formula & functional & remark & result \\
\hline
Pnma LaBO3(101) on Pnma SrCO3(101) & r²SCAN+rVV10 & - & work of separation 1.60 J/m²; shortest distance across 2.50 Å; interface dipole 0.11 eV \\
TiC(100) (Fm3̄m)/PbTe(100) (Fm3̄m) junction & r²SCAN+rVV10 & this method failed a lab check: work of separation & work of separation 0.70 J/m² \\
ZrSi(010) (Cmcm)/CoGe₂(111) (Cmce) junction & r²SCAN+rVV10 & - & work of separation 2.82 J/m²; shortest distance across 2.33 Å; contact potential -0.12 eV \\
In(101)/Y₂SiO₅(001) & r²SCAN+rVV10 & this method failed a lab check: a work of adhesion's change between two substrates & work of separation 0.77 J/m²; work of adhesion (at most twice the metal's surface energy) 0.77 J/m²; contact angle 60 degrees \\
P213 PtAl(100) on Ia-3 Ho2O3(100) & r²SCAN+rVV10 & this method failed a lab check: work of separation & work of separation 1.25 J/m² \\
MoS₂(0001) (P6₃/mmc)/LaSF(001) (P4/nmm) junction & r²SCAN+rVV10 & - & work of separation 0.30 J/m²; shortest distance across 3.45 Å; interface dipole -0.09 eV \\
TaN(101̄0) (P6̄m2)/W(100) (Im3̄m) junction & r²SCAN+rVV10 & - & work of separation 3.72 J/m²; shortest distance across 2.03 Å; contact potential 1.12 eV \\
Mo₅Si₃(101) (I4/mcm)/NbAu₂(101̄0) (P6/mmm) junction & r²SCAN+rVV10 & - & work of separation 5.10 J/m²; shortest distance across 2.45 Å; contact potential 0.42 eV \\
Pm-3m Sr3BiN(110) on P-3m1 Er2O2Se(01-11) & r²SCAN+rVV10 & - & work of separation 0.43 J/m²; shortest distance across 2.57 Å; interface dipole -0.69 eV \\
Ia-3 Dy2O3(110) on Ia-3 Y2O3(110) & r²SCAN+rVV10 & - & work of separation 3.09 J/m²; shortest distance across 2.24 Å; interface dipole -0.10 eV \\
Ti₂AlN(101̄0) (P6₃/mmc)/CaTe(100) (Fm3̄m) junction & r²SCAN+rVV10 & this method failed a lab check: work of separation & work of separation 0.61 J/m² \\
As₂Te₃(001) (C2/m)/AlP(100) (F4̄3m) junction & r²SCAN+rVV10 & - & work of separation 1.12 J/m²; shortest distance across 2.37 Å; interface dipole -0.18 eV \\